* MnCoSn4, slab cut parallel to the (100) plane, t ≈ 10 Å, outermost Sn atoms replaced with Pb: PBEsol mean distance to the nearest neighbour 2.631 Å, height between the outermost atoms 9.016 Å, distance from a replaced site to the nearest atom of the rest of the film 2.675 Å
* TaWMoCo9 in R3m, No. 160, Zr-for-Ta substitution, substitution level 1/4: r2SCAN lattice constant a 5.073 Å, lattice constant c 18.42 Å, mean distance from the doped site to its 12 nearest neighbours 2.583 Å, change in volume per atom 0.527 %
* WPt2Ni2 in C2/m, No. 12, neutral W vacancy, 30-site supercell, all Δμ = 0 relative to the elemental phases: HSE06 (remark: doubtful: it includes the strain energy of another functional's geometry) formation energy 3.60 eV
* Cs2BaI4 (010) surface in C2/m, No. 12, thickness t = 10.1 Å: r2SCAN electron affinity 1.76 eV
* BaSrCa6Se8 in Imm2: HSE06 mean distance from Sr to its 6 nearest neighbours 3.080 Å
* Mn5Fe2Ni3 in Cmmm, No. 65: PBEsol formation energy 0.10 eV/atom
* PtNi5Ga2 in I4/mmm, No. 139: TASK density of states within about 0.4 eV of the Fermi level 0.688 states/eV per atom, spin polarisation near the Fermi level -58.56 %, largest spin moment on one atom 0.438 μB
* FeAl2 in Fddd, No. 70, Mn-for-Fe substitution, substitution level 1/16: PBEsol+DMFT largest lasting moment of a d shell in the paramagnet 0.659 μB, largest instantaneous moment of a d shell 2.039 μB
* Sr2NH (strontium nitride hydride) in R-3m, No. 166: HSE06 calculated band gap 2.72 eV
* Ca2Pt2Ge in Fdd2, neutral Ge-on-Pt antisite, 30-atom cell, from the pure elements: PET-OMAD-S (machine-learned potential) formation energy 1.16 eV
* Pd4Au3Sn in I4/mmm, (100) surface, 8.4 Å film: r²SCAN+D3(BJ) (remark: doubtful: it includes the strain energy of another functional's geometry) surface energy 1.65 J/m2
* TaPtCu4 in F-43m, No. 216, Ni-for-Cu substitution, substitution level 1/16: HSE06 density of states within about 0.4 eV of the Fermi level 0.340 states/eV per atom
* SrNiCuSi in P-6m2, No. 187, neutral O in an interstitial position, 32-atom supercell: HSE06 density of states within about 0.4 eV of the Fermi level 0.337 states/eV per atom
* MoRu6Al5 in Immm, (001) surface, 19.0 Å film: r2SCAN density of states within about 0.2 eV of the Fermi level 0.514 states/eV per atom
* RbNiBr3 in P63/mmc, (10-10) surface, 12.5 Å film: r²SCAN+rVV10 (remark: not the ground state) surface energy 0.20 J/m2
* BaSe2S in P-421m: r2SCAN lattice constant a 7.198 Å, lattice constant c 4.347 Å